Simulation summary

Task: estimate the r²SCAN-D4/SMD//B3LYP-D4 result for hydrolysis of the Si–O bond in the SiO2 cluster model Si(OSiH3)(OH)2-OSiH3 by H2O in aqueous solution (no additional explicit waters, 1 M etchant, associative pathway) (remark: this method missed its lab check).
Answer: Gibbs free energy barrier at 25 °C (largest rise from the reactants or any preceding minimum) 133.3 kJ mol⁻¹ and base-10 logarithm of the per-bond Eyring rate (s⁻¹) in neat water at 25 °C -10.6

Q: What does r2SCAN meta-GGA give for silicon carbide in F-43m, No. 216 (under uniaxial tension along [211], all other stress components relaxed)?
A: The transverse strain along [01-1] at 15% tensile strain is -1.4 %, the transverse strain along [01-1] at 17.5% tensile strain is -1.4 %, the transverse strain along [01-1] at 18.8% tensile strain is -1.3 % and the transverse strain along [01-1] at 20% tensile strain is -1.3 %.

Q: What does GGA-PBEsol give for a single Pd adatom on two layers of pseudomorphic Pd on W(110) (remark: not checked against measurements; the added element's arrangement is assumed)?
A: The hopping barrier along the easiest diffusion direction is 0.526 eV and the activation barrier for atomic exchange between the adatom and the surface layer is 0.926 eV.

Q: What does r²SCAN+rVV10 give for an orthorhombic (Pca2_1) ZrO2(001) ferroelectric capacitor with Mo(110) electrodes at zero bias (8 cation planes thick, bcc Mo strained to fit the film, abrupt single-domain model, polarization counted from cubic fluorite, with 1/2 O removed and 1/2 N added for each outermost cation at its top interface, polarized away from the top interface, planes counted from the interface that the polarization points away from) (remark: not checked against measurements)?
A: The average Bader charge of the cations in cation plane 7 is 2.67 e and the average Bader charge of the cations in cation plane 8 is 2.25 e.

Q: What does PBEsol on HSE06 geometries give for a defect pair of C substituting for O and Mg substituting for Zr in monoclinic zirconium dioxide (charge +1, spin 1/2, on the O site with 3 Zr at a mean 2.09 Å, about C1 symmetry, nucleus: O with 1 C at 1.40 Å and 2 Zr at 2.12 to 2.17 Å, 1.4 Å from the atom with the most spin) (remark: this charge is never the stable one)?
A: The isotropic hyperfine parameter a for ¹⁷O is -2.17 MHz, the ¹⁷O anisotropic HFCC A_aniso (A∥ = A_iso + 2A_aniso) is -14.2 MHz, the ¹⁷O quadrupole coupling constant is -5.80 MHz and the net spin within the atom's Voronoi cell is 0.094 electrons.

Task: estimate the ωB97M-V//ωB97X-D3(BJ) result for the gas-phase dissociation Fe(CO)4(NMe3)⁺ → Fe(CO)4⁺ + NMe3 (remark: not checked against measurements; far from the other functionals; the double hybrid and the other functionals disagree; a ground state's spin is unsure).
Answer: dissociation energy D_0 1.67 eV

Task: estimate the r²SCAN+rVV10 result for substoichiometric polar Pca2_1 HfO2 with uncompensated oxygen vacancies occupying 3.12% of the O sublattice ((001) film, +2% biaxial, Hf32O62 cell, uniform reversal (polar and spacer layers interchange)) (remark: this method missed its lab check; the path passes a structure below both polar states; real films switch at far lower fields).
Answer: intrinsic coercive field from max. dE/dP along the path, forward switching 30.4 MV/cm and intrinsic switching field from the maximum slope of the energy path, backward 31.5 MV/cm

Q: What does HSE06 + one-dimensional multiphonon theory give for a defect pair of substitutional Bi and a Cl interstitial defect in diamond cubic silicon in Fd-3m, No. 227 (overall spin moment 0 μB when the defect charge is +2, 1 μB when it is +1) (remark: one charge is never the lowest (negative U); the pair isn't bound at some charges; from an extrapolated curve; such values missed their lab check badly, and real capture can be far faster)?
A: The direct NMP hole capture cross section, 300 K, charge state +1 is 1.5e-18 cm², the direct NMP hole capture cross section, 150 K, charge state +1 is 3.9e-20 cm², the direct NMP hole capture cross section, 450 K, charge state +1 is 6.4e-18 cm², the nonradiative hole capture coefficient at 300 K, direct multiphonon emission, for a centre initially in charge state +1 is 2.3e-11 cm³/s and the apparent activation energy Eσ for hole capture at charge +1, from the cross-section near 300 K is 0.11 eV.

Q: What does harmonic transition-state theory on optB88-vdW//rev-vdW-DF2 give for MoO2I2* → MoO2I* + I* on Mo(321) precovered with 5.4 Al/nm² (cell cross-section 1.11 nm^2) (remark: the same calculation in rev-vdW-DF2 missed its lab check on clean surfaces' barriers; may be too fast, as any rise to the separated fragments isn't counted)?
A: The log10 of the reaction probability per gas-surface collision at 300 °C is 0.0.

Task: estimate the r2SCAN meta-GGA result for Si substituting for O in rhombohedral perovskite LAO.
Answer: nearest-neighbour Si–O distance, charge state +2 1.75 Å, off-centre displacement of the Si atom at charge +2 0.62 Å, nearest-neighbour Si–O distance, charge state 0 1.87 Å, off-centre displacement of the Si atom at charge 0 0.24 Å, nearest-neighbour Si–Al distance, charge state -1 2.20 Å and off-centre displacement of the Si atom at charge -1 0.06 Å

Task: estimate the harmonic transition-state theory on rev-vdW-DF2 result for the reaction SiH2Cl2* → SiHCl2* + H* on Si-terminated Mo3Si(110) precovered with 14.8 F per nm² (1.35 nm² cell) (remark: this method missed its lab check on clean surfaces' barriers; the surface itself rearranges; the layer rearranges into a higher form than its reference, and a lower one may exist; the layer rearranges into a lower form than its reference; the layer has a lower arrangement that the search missed; counts from the reactant's rearranged layer; may include a further rebuilding of the surface).
Answer: log10 of the reverse rate coefficient in s⁻¹ per surface site at 300 °C, for unit coverages of the reacting species -0.7

Task: estimate the r²SCAN molecular dynamics result for one impact of a neutral 25 eV Ar atom on amorphous HfO2 with 6.7 OH per nm² (incident along the normal, on a line that passes 1.81 Å from H 0.8 Å below the top and 1.95 Å from O 1.2 Å below the top, slab at 0 K) (remark: the total energy wasn't well conserved; one trajectory, not a mean; a learned potential made the glass).
Answer: kinetic energy of the retained atoms at the end of the 241 fs run 7.09 eV, end-of-run PE gain (after 241 fs) 5.77 eV and final energy loss to the surrounding solid through damping after 241 fs 1.99 eV